Simulation summary

| compound | symmetry | case | theory | out-of-plane strain normal to (0001) [%] |
|---|---|---|---|---|
| MgZn4CdO6 | P3m1 | biaxially strained by -0.8% in the (0001) plane | PBE | 0.724 |
| HfCrSb2 | P-3m1 | biaxially strained by +1% in the (0001) plane | PBEsol | -1.326 |
| Al3NPAs | P3m1 | biaxially strained by -1.6% in the (0001) plane | PBEsol | 1.065 |
| Co3Ni4Cu3 | P3m1 | -2% biaxial strain in the (0001) plane | PBEsol | 1.268 |
| IrRh2 | P-3m1 | biaxially strained by -0.8% in the (0001) plane | PBE | 0.441 |
| hexagonal rubidium magnesium trifluoride | P6_3/mmc | biaxially strained by -1.2% in the (0001) plane | PBEsol | 0.711 |
| bismuth tellurium chloride | P6_3mc | biaxially strained by +1.5% in the (0001) plane | PBE+D3(BJ) | -1.762 |
| Ta3Nb3CN2 | P3m1 | -1.5% biaxial strain in the (0001) plane | PBEsol | 1.295 |
| LuGaO3 | P6_3/mmc | biaxially strained by +0.5% in the (0001) plane | PBEsol | -0.579 |
| Ti3C2Ge | P63/mmc | -1.6% biaxial strain in the (0001) plane | PBEsol | 0.960 |
| In5P3As2 | R3m | biaxially strained by +1.2% in the (0001) plane | PBEsol | -0.722 |
| PbNb2O6 | R3 | +1.5% biaxial strain in the (0001) plane | PBEsol | -0.051 |
| InGaAlN3 | P3m1 | biaxially strained by -0.75% in the (0001) plane | PBE | 0.343 |
| NaLiTaNbO6 | R3 | biaxially strained by +2.4% in the (0001) plane | PBE | -1.175 |
| SnSi5C6 | P3m1 | biaxially strained by +1.2% in the (0001) plane | PBE | -0.263 |
| hexagonal tungsten mononitride | P-6m2 | biaxially strained by -1.5% in the (0001) plane | PBEsol | 1.274 |
| Ta4AlC3 MAX phase | - | biaxially strained by -1.2% in the (0001) plane | r2SCAN | 0.938 |
| Sc2InGaO6 | R3 | biaxially strained by +1.5% in the (0001) plane | PBE | -1.311 |
| WMo3S3Se5 | P3m1 | biaxially strained by -3.6% in the (0001) plane | PBE+D3(BJ) | 1.426 |
| zirconium disulphide | P-3m1 | biaxially strained by -1.5% in the (0001) plane | PBE+D3(BJ) | 0.552 |
| WMoS2Se2 | P-6m2 | +3% biaxial strain in the (0001) plane | PBE+D3(BJ) | -1.027 |
| rhombohedral SbI3 | R-3 | -0.5% biaxial strain in the (0001) plane | PBE+D3(BJ) | 0.314 |
| VSnS4 | P3m1 | biaxially strained by -0.75% in the (0001) plane | PBE+D3(BJ) | 0.480 |
| TiSn2Se6 | R-3 | -1% biaxial strain in the (0001) plane | PBE+D3(BJ) | 1.290 |